1. NH2 on clean Ti(0001), coverage 0.84 × 10¹⁴ cm⁻², molecular state: r2SCAN+rVV10 (remark: the slab's magnetism is unchecked; the slab's magnetism is probably much exaggerated; at best metastable, as a reacted form is lower in r2SCAN+rVV10) Φ(with adsorbate) − Φ(without adsorbate) -0.31 eV, unsigned net spin moment of the adsorbate by Hirshfeld population analysis 0.17 μ_B